{"formula": "chrysoberyl (beryllium aluminate)", "experimental value": "density 3.71 g/cm³ (chrysoberyl, printed as specific gravity)", "xc": "r2SCAN", "density [g/cm3]": 3.71, "energy relative to the most stable decomposition products [meV/atom]": -16, "cohesive energy [eV/atom]": 6.42}
{"formula": "Mg3Zr4N7", "sg": "I4/mmm", "xc": "r2SCAN+rVV10", "density [g/cm3]": 5.58, "energy relative to the most stable decomposition products [meV/atom]": 25, "cohesive energy [eV/atom]": 6.20, "total density of states (TDOS) at EF [per eV per atom]": 0.10}
{"formula": "HfTa₃C₂", "sg": "Pm", "xc": "r2SCAN", "density [g/cm3]": 14.40, "energy relative to the most stable decomposition products [meV/atom]": 92, "cohesive energy [eV/atom]": 8.19, "total density of states (TDOS) at EF [per eV per atom]": 0.50}
{"formula": "BeSi₂B₂", "sg": "I-42d", "xc": "r2SCAN", "density [g/cm3]": 2.71, "energy relative to the most stable decomposition products [meV/atom]": 64, "cohesive energy [eV/atom]": 5.10}
{"formula": "Sr₂HfO₄", "sg": "P4₂/ncm", "xc": "r2SCAN", "density [g/cm3]": 6.51, "energy relative to the most stable decomposition products [meV/atom]": 11, "cohesive energy [eV/atom]": 6.49}
{"formula": "MnCoGa₂", "sg": "Pnma", "xc": "r2SCAN", "density [g/cm3]": 7.33, "energy relative to the most stable decomposition products [meV/atom]": 98, "cohesive energy [eV/atom]": 3.54, "total density of states (TDOS) at EF [per eV per atom]": 0.13}
{"formula": "Mg₂B₂O", "sg": "R-3m", "xc": "r2SCAN", "density [g/cm3]": 3.01, "cohesive energy [eV/atom]": 4.98, "total density of states (TDOS) at EF [per eV per atom]": 0.145}
{"formula": "MgAl2", "sg": "Fd-3m", "xc": "r2SCAN", "density [g/cm3]": 2.36, "energy relative to the most stable decomposition products [meV/atom]": 1, "cohesive energy [eV/atom]": 2.97, "total density of states (TDOS) at EF [per eV per atom]": 0.33}
{"formula": "Re₂SeS₃", "sg": "P-1", "xc": "vdW-DF-cx", "density [g/cm3]": 8.09, "energy relative to the most stable decomposition products [meV/atom]": 14}
{"formula": "α-tin selenide", "sg": "Pnma", "experimental value": "density 6.17 g/cm³ (273 K), cohesive energy 3.21 eV per atom (heats of formation)", "xc": "r2SCAN", "density [g/cm3]": 5.85, "energy relative to the most stable decomposition products [meV/atom]": 7, "cohesive energy [eV/atom]": 3.34}
{"formula": "NbAl₆", "sg": "R-3", "xc": "r2SCAN", "density [g/cm3]": 3.73, "energy relative to the most stable decomposition products [meV/atom]": 162, "cohesive energy [eV/atom]": 4.11, "total density of states (TDOS) at EF [per eV per atom]": 0.55}
{"formula": "Fe6GeTe6S2", "sg": "C222", "xc": "r2SCAN", "density [g/cm3]": 5.25, "energy relative to the most stable decomposition products [meV/atom]": 18, "cohesive energy [eV/atom]": 3.64}
{"formula": "Li4CaLaInTe2", "sg": "P4/nmm", "xc": "r2SCAN", "density [g/cm3]": 3.89, "energy relative to the most stable decomposition products [meV/atom]": 129, "cohesive energy [eV/atom]": 3.02, "total density of states (TDOS) at EF [per eV per atom]": 0.34}
{"formula": "Ac3BiFe4O12", "sg": "R3", "xc": "r2SCAN+U", "density [g/cm3]": 8.59, "energy relative to the most stable decomposition products [meV/atom]": 17}
{"formula": "Sn₂SbTe₂", "sg": "Pmn2₁", "xc": "r2SCAN+rVV10", "density [g/cm3]": 6.44, "energy relative to the most stable decomposition products [meV/atom]": 10, "cohesive energy [eV/atom]": 3.16}
{"formula": "La₂Al₂TeSe₅", "sg": "Amm2", "xc": "r2SCAN+D4", "density [g/cm3]": 5.88, "energy relative to the most stable decomposition products [meV/atom]": 99}
{"formula": "K₂MgSb", "sg": "Cmcm", "xc": "r2SCAN", "density [g/cm3]": 2.46, "energy relative to the most stable decomposition products [meV/atom]": 176, "cohesive energy [eV/atom]": 1.88, "total density of states (TDOS) at EF [per eV per atom]": 0.39}
{"formula": "Rb4Pt", "sg": "Cmcm", "xc": "r2SCAN+rVV10", "density [g/cm3]": 2.74, "cohesive energy [eV/atom]": 1.89, "total density of states (TDOS) at EF [per eV per atom]": 0.65}
{"formula": "NaAsP2S6", "sg": "P1", "xc": "r2SCAN", "density [g/cm3]": 2.43, "energy relative to the most stable decomposition products [meV/atom]": 21, "cohesive energy [eV/atom]": 3.30}
{"formula": "Tm₃Pt₄", "sg": "R-3", "xc": "r2SCAN", "density [g/cm3]": 15.63, "energy relative to the most stable decomposition products [meV/atom]": -8, "total density of states (TDOS) at EF [per eV per atom]": 0.32}
{"formula": "Tl₅SrTiVS₈", "sg": "P2₁", "xc": "r2SCAN+rVV10", "density [g/cm3]": 5.68, "energy relative to the most stable decomposition products [meV/atom]": 31, "cohesive energy [eV/atom]": 4.03}
{"formula": "Hf6Se2S", "sg": "P-3m1", "case": "no spin", "xc": "r2SCAN", "density [g/cm3]": 11.44, "cohesive energy [eV/atom]": 6.13, "total density of states (TDOS) at EF [per eV per atom]": 0.267}
{"formula": "Zr₃S₄", "sg": "Pm-3m", "xc": "r2SCAN", "density [g/cm3]": 4.82, "energy relative to the most stable decomposition products [meV/atom]": 144, "cohesive energy [eV/atom]": 5.85, "total density of states (TDOS) at EF [per eV per atom]": 0.53}
{"formula": "CuSbI", "sg": "R-3m", "xc": "r2SCAN+rVV10", "density [g/cm3]": 5.83, "energy relative to the most stable decomposition products [meV/atom]": 71, "cohesive energy [eV/atom]": 2.89}
{"formula": "lithium diselenide", "sg": "R-3m", "xc": "r2SCAN+D4", "density [g/cm3]": 3.13}
{"formula": "Ti₈O₅N₃F₈", "sg": "Pm", "xc": "r2SCAN", "density [g/cm3]": 3.96, "energy relative to the most stable decomposition products [meV/atom]": 141, "cohesive energy [eV/atom]": 6.03}
{"formula": "Ba₉Sn₅Br₁₆", "sg": "P3m1", "xc": "r2SCAN", "density [g/cm3]": 4.67, "energy relative to the most stable decomposition products [meV/atom]": 28, "cohesive energy [eV/atom]": 3.94, "total density of states (TDOS) at EF [per eV per atom]": 0.09}
{"formula": "PtHgZn", "sg": "Pmmm", "xc": "r2SCAN+rVV10", "density [g/cm3]": 13.18, "cohesive energy [eV/atom]": 3.11, "total density of states (TDOS) at EF [per eV per atom]": 0.256}
{"formula": "Ta5Ga3C", "sg": "P63/mcm", "xc": "r2SCAN", "density [g/cm3]": 13.77, "energy relative to the most stable decomposition products [meV/atom]": -4, "cohesive energy [eV/atom]": 6.68, "total density of states (TDOS) at EF [per eV per atom]": 0.24}
{"formula": "Si2O3", "sg": "P-62c", "xc": "r2SCAN", "density [g/cm3]": 2.25, "energy relative to the most stable decomposition products [meV/atom]": 139, "cohesive energy [eV/atom]": 6.15}
{"formula": "OsPt₇BeSi₃", "sg": "R3m", "xc": "r2SCAN", "density [g/cm3]": 15.35, "energy relative to the most stable decomposition products [meV/atom]": 70, "cohesive energy [eV/atom]": 6.11, "total density of states (TDOS) at EF [per eV per atom]": 0.37}
{"formula": "Lu₂Cu₂O₅", "sg": "Pna2₁", "xc": "r2SCAN", "density [g/cm3]": 8.24, "energy relative to the most stable decomposition products [meV/atom]": 33, "cohesive energy [eV/atom]": 5.86}